DFT (r2SCAN) run on Mg₅Pd₂(101̄0) surface (P6₃/mmc), terminated by 2 Mg over Mg finished: work function = 3.42 eV
DFT (r2SCAN) run on TaNb₄C₅(011) surface (Immm), terminated by a half layer of C over Nb, C, Nb, C and Ta finished: outer atoms move out from slab middle (C) = -0.08 Å
DFT (r2SCAN) run on ScAu (Pm-3m), neutral Au vacancy, Au-rich finished: unrelaxed formation energy = 2.07 eV, change of net moment = 0.0 μB
DFT (r2SCAN) run on Hf₀.₆₂₅Zr₀.₃₇₅O₂ (Pbca), random alloy finished: mean nearest neighbour distances (Hf–O) = 2.15 Å, mean nearest neighbour distances (Zr–O) = 2.16 Å
r²SCAN with HSE06 band edges run on Ba₂Sn₃O₈ (C2/m), O self-interstitial finished: unpaired electrons (charge +1) = 1, unpaired electrons (charge 0) = 0.00, unpaired electrons (charge -2) = 0.00
r²SCAN with HSE06 band edges run on BaAgP₃O₉ (P2₁2₁2₁), Tb substituting for Ag, in the growth that favours it most (remark: further charges may be stable) finished: formation energy with Fermi level at valence band top (charge +2) = -1.15 eV
DFT (r2SCAN) run on Na2TeO3 (P21/c), (011) surface, ending in O over Te finished: outer atoms move out from slab middle (O) = -0.11 Å
r²SCAN+rVV10 with HSE06 band edges run on α-V₂O₅, Si substituting for vanadium finished: unpaired electrons (charge +2) = 1, unpaired electrons (charge +1) = 0.00, unpaired electrons (charge 0) = 1, unpaired electrons (charge -1) = 0.00
DD-RSH-CAM run on anorpiment (As2S3) (P-1), S on As's site, site 2i at 0.19 0.83 0.16 (remark: further charges may be stable) finished: transition level above valence band (+1/-1) = 1.34 eV, transition level below conduction band (+1/-1) = 1.70 eV
DFT (r2SCAN) run on rhombohedral LaAlO₃, Crᵢ diffusion, q = +2, unpaired electrons: 4 finished: migration barrier (in all three dimensions) = 1.91 eV
r²SCAN with HSE06 band edges run on OsTe2 (Pnnm), interstitial H, in the growth that favours it most finished: formation energy with Fermi level at valence band top (charge +1) = 0.87 eV, formation energy with Fermi level at valence band top (charge 0) = 1.98 eV, formation energy with Fermi level at valence band top (charge -1) = 3.16 eV
r²SCAN+rVV10 run on Sb₂TeSe₂ (R3m) finished: energy of formation = -0.23 eV per atom
r²SCAN with HSE06 band edges run on Zn₂SiO₄ phase III, vacant O site, site 4c at 0.39 0.25 0.86, in the growth that favours it most (remark: further charges may be stable) finished: formation energy with Fermi level in mid gap = 1.93 eV
DFT (r2SCAN) run on CaCTeO₅ (Pbca), neutral vacant Te site, Te-rich finished: defect formation energy = 5.30 eV
r²SCAN with HSE06 band edges run on YSc₃O₆ (Ia3̄), Mg substituting for Y finished: emission width at 300 K (electron capture at charge 0) = 0.68 eV
r²SCAN+rVV10 run on CuCdAlTe₃(010) surface (Cm), terminated by CuCdAlTe₃ over CuCdAlTe₃, from the bulk band edges finished: electron affinity = 3.80 eV
r²SCAN with HSE06 band edges run on Bi2O3 (P-421c), N on O's site, site 4d at 0 0.5 0.4, in the growth that favours it most finished: formation energy with Fermi level at valence band top (charge +3) = -0.23 eV, formation energy with Fermi level at valence band top (charge +2) = 0.54 eV, formation energy with Fermi level at valence band top (charge 0) = 3.45 eV, formation energy with Fermi level at valence band top (charge -1) = 4.49 eV
PBE0 run on monoclinic HfO₂ (P2₁/c), Mg substituting for Hf adjacent to Sn substituting for Hf finished: transition level above valence band (0/-2) = 1.82 eV, transition level above valence band (-2/-4) = 5.18 eV
r²SCAN+rVV10 with HSE06 band edges run on Li₂Ba₂SbAs (P6̄m2), vacant Ba site (remark: further charges may be stable) finished: unpaired electrons (charge -1) = 1, unpaired electrons (charge -2) = 0.00
DFT (r2SCAN) run on CoRh₂Se₄(201̄) surface (C2/m), terminated by Se over Rh, Se and Co finished: outer atoms move out from slab middle (Se) = -0.04 Å
r²SCAN+rVV10 run on SI₂O₆(001) surface (C2/c), terminated by O over 2 O, from the bulk band edges finished: electron affinity = 5.19 eV
r²SCAN+rVV10 run on HfS₂ (R3̄m), neutral vacant Hf site, Hf-rich finished: defect formation energy = 8.35 eV
r²SCAN+rVV10 with HSE06 band edges run on In₂TeSe₄ (I4/m) finished: p type limit above valence band = 0.64 eV, n type limit below conduction band = 0.38 eV
hybrid DFT (HSE06) run on Ag(AsF6)2 (P-1) finished: theoretical layer band gap = 3.02 eV
DFT (r2SCAN) run on YCu₄Al₈ (I4/mmm), neutral vacant Cu site, Cu-rich finished: defect formation energy = 1.00 eV
DFT (r2SCAN) run on antiferroelectric NaCN(010) surface, terminated by NaCN over NaCN, from the bulk band edges finished: electron affinity = 1.33 eV
r²SCAN+rVV10 with HSE06 band edges run on GaAlSb₂ (R3m), antisite Sb on the Al sublattice finished: unpaired electrons (charge +2) = 0.00, unpaired electrons (charge +1) = 1, unpaired electrons (charge 0) = 0.00
hybrid DFT (HSE06) run on C₁₂H₃₆AgBiI₁₂N₄(1̄11) surface (P1̄), terminated by H (out of C₂NH) over a half layer of C₂H₆I₂, H, H, HI, C₂N (out of C₂NH) and C, from the bulk band edges finished: ionization potential = 5.64 eV
PBE0 run on InGaZnO₄ (P2/m), N substituting for O adjacent to Sn substituting for In, an ordered alloy (remark: N_O–Sn_In(+5) may not be converged; N_O(+4) may not be converged) finished: binding energy (positive if they attract) (N_O(+4) + Sn_In(+1) → N_O–Sn_In(+5)) = -1.28 eV
DFT (r2SCAN) run on NiPtIrO6 (P-31c), (10-12) surface, ending in 2 O over 2 O and PtIr finished: outer atoms move out from slab middle (O) = -0.06 Å
r²SCAN with HSE06 band edges run on dolomite-type BaTi(BO₃)₂, vacant O site (remark: further charges may be stable; The perfect crystal gains by a distortion that a defect or a carrier set off in another calculation, so it is probably unstable at 0 K, and these numbers are for the undistorted form) finished: unpaired electrons (charge +2) = 0.00, unpaired electrons (charge +1) = 1
r²SCAN+rVV10 run on Ge₀.₅Y₀.₅Te (Fm3̄m), random alloy (remark: The cell didn't keep the structure that is given, since its atoms moved up to 1.8 Å from their sites, so its values are those of a distorted form) finished: energy of formation = -0.84 eV per atom